DFT results

## tetragonal Ba$_4$H$_4$At$_3$Cl (I4mm, no. 107)
HSE06+BSE results
refractive index n at 589 nm with electron-hole interaction: 2.277

## cubic ScPdCoGa (F$\bar{4}$3m, no. 216)
DFT-HSE06 results
remark: not the ground state
minimum optical phonon frequency ω$_{min}$ at the Γ point (imaginary modes negative): 143.7 cm^-1

## Sn7Ge3PbSi (P3m1), at 1.5 GPa
DFT-PBEsol results
theoretical band-gap energy: 0.00 eV

## orthorhombic FeCo$_2$In$_2$Ga$_2$ (Fmmm, no. 69)
DFT (LDA) results
remark: doubtful: it includes the strain energy of another functional's geometry
formation enthalpy: -0.03 eV/atom

## orthorhombic MoNbPd$_4$ (Pmmm, no. 47)
DFT-HSE06 results
theoretical band-gap energy: 0.00 eV

## TiTa2Si2C5 (P3m1)
PET-MAD-S 1.6 (machine-learned potential) results
formation enthalpy: -0.21 eV/atom

## hexagonal CaCo$_3$B$_2$ (P6/mmm, no. 191)
DFT-PBEsol results
bulk resistivity at room temperature: 12.0 micro-ohm cm

## trigonal RaP$_2$O$_6$ (P$\bar{3}$1m, no. 162), at the lattice parameters of RaAs$_2$O$_6$
r2SCAN+D3(BJ) results
minimum optical phonon frequency ω$_{min}$ at the Γ point (imaginary modes negative): 80.25 cm^-1
mean clamped-ion dielectric constant: 3.190
long-wavelength refractive index n$_∞$ averaged over polarisation directions: 1.786
linear birefringence (e-ray index minus o-ray index): -0.084

## monoclinic Au$_3$BiSe$_4$ (C2/m, no. 12), at the lattice parameters of Ag$_3$BiSe$_4$
HISS results
theoretical band-gap energy: 0.00 eV

## Au2ZnSiS4 (Pmn21), -3.6% biaxial strain in the (001) plane, other dimensions held
DFT-PBEsol results
minimum optical phonon frequency ω$_{min}$ at the Γ point (imaginary modes negative): -31.58 cm^-1

## ZrCrAu8 (P4/m)
DFT-r2SCAN results
formation enthalpy: -0.26 eV/atom

## TiNb2CN2 (Cm)
HSEsol results
theoretical band-gap energy: 0.00 eV